DFT results

Compound  Space group  System  Theory  Result
AlScCO  R-3m  -  PBEsol, harmonic  lowest optical phonon at Γ (negative if imaginary) by PBEsol 130 cm⁻¹; highest phonon at Γ without the LO shift by PBEsol 737 cm⁻¹; lowest phonon among the waves that double the cell (negative if imaginary) by PBEsol 75 cm⁻¹; most imaginary phonon (negative, or 0 if there is none) by PBEsol 0 cm⁻¹; top of the phonon spectrum by PBEsol 774 cm⁻¹; mean phonon frequency by PBEsol 410 cm⁻¹
Si3O4NCl  Cm  -  PBEsol, harmonic  lowest optical phonon at Γ (negative if imaginary) by PBEsol 95 cm⁻¹; highest phonon at Γ without the LO shift by PBEsol 1090 cm⁻¹; lowest phonon among the waves that double the cell (negative if imaginary) by PBEsol 61 cm⁻¹; most imaginary phonon (negative, or 0 if there is none) by PBEsol 0 cm⁻¹; top of the phonon spectrum by PBEsol 1150 cm⁻¹; mean phonon frequency by PBEsol 515 cm⁻¹
BiHg3Sr  Cm  -  PBEsol, harmonic  lowest optical phonon at Γ (negative if imaginary) by PBEsol 23 cm⁻¹; highest phonon at Γ without the LO shift by PBEsol 120 cm⁻¹; lowest phonon among the waves that double the cell (negative if imaginary) by PBEsol -11 cm⁻¹; most imaginary phonon (negative, or 0 if there is none) by PBEsol -11 cm⁻¹; top of the phonon spectrum by PBEsol 130 cm⁻¹
CuLa2KTeS3  Cmcm  element: Cu  PBEsol, harmonic  lowest optical phonon at Γ (negative if imaginary) by PBEsol 31 cm⁻¹; highest phonon at Γ without the LO shift by PBEsol 327 cm⁻¹; lowest phonon among the waves that double the cell (negative if imaginary) by PBEsol 21 cm⁻¹; most imaginary phonon (negative, or 0 if there is none) by PBEsol 0 cm⁻¹; top of the phonon spectrum by PBEsol 334 cm⁻¹; mean phonon frequency by PBEsol 143 cm⁻¹